Calculated properties

Formula	Symmetry	System	Theory	Remark	Result
wurtzite AlN	#186	C_{Al}, N↑ − N↓ equivalent to 1 μB at q = -2 and 0 μB at q = -3, higher-lying local minimum at q = -2	DD-r2SCAN	one charge is never the lowest (negative U)	total mass-weighted distortion ΔQ (-2/-3) 1.45 amu^½ Å; maximum displacement of any atom between the q = -2 and q = -3 geometries 0.15 Å
monoclinic ZrO2	-	N_{O}, O site surrounded by 3 Zr atoms averaging 2.09 Å away, m_tot(q = +5) = 0 μB, m_tot(q = +4) = 1 μB	r2SCAN	it has rearranged away from the named sites	total mass-weighted distortion ΔQ (+5/+4) 2.16 amu^½ Å; maximum displacement of any atom between the q = +5 and q = +4 geometries 0.24 Å
interstitial Ga near the a-SiO2/a-InGaZnO4 interface (model 2)	-	depth 0.9 Å in amorphous InGaZnO4 measured from interface 2, bonds to 5 O in the +3 charge state and to 3 O and 1 Si in the +1 state	HSE06	one site in one model; a metastable level; includes a wider rearrangement of the stack; not converged with the cell's size; its depth differs with its charge; this method missed its lab check; includes rebonding	mass-weighted distortion ΔQ (+2/+1) 31.2 amu^½ Å
4H-SiC	P63mc	interstitial C next to interstitial C, net spin 1 μB at charge +1 and 0 μB at charge 0	r2SCAN	-	total mass-weighted distortion ΔQ (+1/0) 0.71 amu^½ Å; maximum displacement of any atom between the q = +1 and q = 0 geometries 0.08 Å
tetragonal HfSiO4	#141	Co_{Hf}, spin-polarized, total moment 3 μB at charge state -2 and 2 μB at charge state -3	r2SCAN	-	total mass-weighted distortion ΔQ (-2/-3) 2.79 amu^½ Å; maximum displacement of any atom between the q = -2 and q = -3 geometries 0.30 Å
bixbyite In2O3	#206	(H_{i}–O_{i}) defect complex, N↑ − N↓ equivalent to 1 μB at q = +2 and 0 μB at q = +1, higher-lying local minimum at q = +1	HISS	the pair isn't bound at some charges	total mass-weighted distortion ΔQ (+2/+1) 3.00 amu^½ Å; maximum displacement of any atom between the q = +2 and q = +1 geometries 0.34 Å
rutile (TiO2)	-	Ru_{Ti}, spin-polarized, total moment 2 μB at charge state 0 and 1 μB at charge state -1	HISS	depends on the cell's size	total mass-weighted distortion ΔQ (0/-1) 1.07 amu^½ Å; maximum displacement of any atom between the q = 0 and q = -1 geometries 0.06 Å
rutile GeO2	P42/mnm	As on Ge's site, net spin 1 μB at charge 0 and 0 μB at charge -1	r2SCAN	one charge is never the lowest (negative U); one charge would lose its carrier to a band	total mass-weighted distortion ΔQ (0/-1) 1.33 amu^½ Å; maximum displacement of any atom between the q = 0 and q = -1 geometries 0.11 Å